{"compound": "LaNiSb2", "space_group": "P4/nmm, #129", "method": "HSE06 hybrid DFT", "calculated bandgap energy [eV]": 0.00}